{"formula": "monoclinic HfO2", "sg": "P21/c", "case": "W on Hf's site next to a vacancy of Hf, net spin 1 μB at charge +1 and 0 μB at charge 0, in a metastable form at charge 0", "xc": "HSE06 hybrid DFT", "remark": "one charge is never the lowest (negative U); the host also self-traps holes; such barriers missed their lab check, and real ones can be far lower", "Marcus capture barrier (hole capture at charge 0) [eV]": 0.01}
{"formula": "ordered Hf0.5Zr0.5O2", "sg": "Pc", "case": "tungsten replacing hafnium next to hydrogen in an interstitial position, μ_tot(q = 0) = 1 μB, μ_tot(q = -1) = 2 μB, q = 0 in a metastable atomic configuration", "xc": "HSE06 hybrid DFT", "remark": "the host also self-traps holes; such barriers missed their lab check, and real ones can be far lower", "Marcus capture barrier (hole capture at charge -1) [eV]": 1.83}
{"formula": "c-Si", "case": "substitutional gallium impurity next to a substitutional indium impurity, μ_tot(q = 0) = 0 μB, μ_tot(q = -1) = 1 μB", "xc": "r2SCAN meta-GGA", "remark": "such barriers missed their lab check, and real ones can be far lower", "Marcus capture barrier (electron capture at charge 0) [eV]": 0.08, "Marcus capture barrier (hole capture at charge -1) [eV]": 0.11}
{"formula": "zinc-blende GaAs", "sg": "F-43m", "case": "selenium replacing arsenic next to a vacant arsenic site, μ_tot(q = 0) = 0 μB, μ_tot(q = -1) = 1 μB", "xc": "HISS", "remark": "one charge is never the lowest (negative U); the same atoms are lower as another defect; it has rearranged away from the named sites; one vibration describes it poorly; other motions may carry the capture; such barriers missed their lab check, and real ones can be far lower", "Marcus capture barrier (hole capture at charge -1) [eV]": 0.01}
{"formula": "hexagonal La2O3", "sg": "P-3m1", "case": "germanium replacing lanthanum, μ_tot(q = -1) = 0 μB, μ_tot(q = -2) = 1 μB", "xc": "HISS", "remark": "one charge is never the lowest (negative U); one vibration describes it poorly; from an extrapolated curve; such barriers missed their lab check, and real ones can be far lower", "Marcus capture barrier (electron capture at charge -1) [eV]": 0.33}
{"formula": "monoclinic InGaZnO4", "sg": "P2/m", "case": "vacant indium site next to hydrogen in an interstitial position, with an ordered cation distribution, In sublattice site surrounded by 6 O at 2.19 Å on average, net spin moment 2 μB when the charge is +2 and 1 μB when it is +1", "xc": "HISS", "remark": "the same atoms are lower as another defect; one vibration describes it poorly; other motions may carry the capture; from an extrapolated curve; such barriers missed their lab check, and real ones can be far lower", "Marcus capture barrier (electron capture at charge +2) [eV]": 0.07}
{"formula": "4H-SiC", "sg": "P63mc", "case": "arsenic replacing silicon next to a vacant silicon site, kk configuration on Si sites, total magnetic moment 2 μ_B for q = -1 and 1 μ_B for q = -2", "xc": "DD-r2SCAN", "remark": "the spin is unsure; such barriers missed their lab check, and real ones can be far lower", "Marcus capture barrier (electron capture at charge -1) [eV]": 0.28}
{"formula": "alpha-quartz SiO2", "sg": "P3221", "case": "silver replacing silicon, μ_tot(q = 0) = 1 μB, μ_tot(q = -1) = 0 μB", "xc": "HSE06 hybrid DFT", "remark": "a lower electronic state was found; such barriers missed their lab check, and real ones can be far lower", "Marcus capture barrier (hole capture at charge -1) [eV]": 0.31}
{"formula": "C", "sg": "Fd-3m", "case": "Nb on C's site, net spin 0 μB at charge +1 and 1 μB at charge 0", "xc": "HSE06 hybrid DFT", "remark": "other motions may carry the capture; such barriers missed their lab check, and real ones can be far lower", "Marcus capture barrier (electron capture at charge +1) [eV]": 1.66, "Marcus capture barrier (hole capture at charge 0) [eV]": 1.20}
{"formula": "m-ZrO2", "case": "zinc replacing zirconium, μ_tot(q = +2) = 2 μB, μ_tot(q = +1) = 1 μB", "xc": "DD-r2SCAN", "remark": "the same atoms are lower as another defect; one charge is never the lowest (negative U); from an extrapolated curve; such barriers missed their lab check, and real ones can be far lower", "Marcus capture barrier (electron capture at charge +2) [eV]": 2.24}
{"formula": "rutile GeO2", "sg": "P42/mnm", "case": "Al on Ge's site, net spin 1 μB at charge 0 and 0 μB at charge -1", "xc": "HSE06 hybrid DFT", "remark": "from an extrapolated curve; such barriers missed their lab check, and real ones can be far lower", "Marcus capture barrier (electron capture at charge 0) [eV]": 1.41, "classical capture barrier from the configuration-coordinate curves (hole capture at charge -1) [eV]": 0.12, "Marcus capture barrier (hole capture at charge -1) [eV]": 0.16}
{"formula": "beta-Ga2O3", "case": "sulfur replacing oxygen next to hydrogen in an interstitial position, O sublattice position coordinated by 3 Ga atoms, mean separation 1.91 Å, total spin magnetization 1 μB (charge state +2), 0 μB (charge state +1)", "xc": "HSE06 hybrid DFT", "remark": "one charge is never the lowest (negative U); the pair isn't bound at some charges; such barriers missed their lab check, and real ones can be far lower", "Marcus capture barrier (electron capture at charge +2) [eV]": 1.38}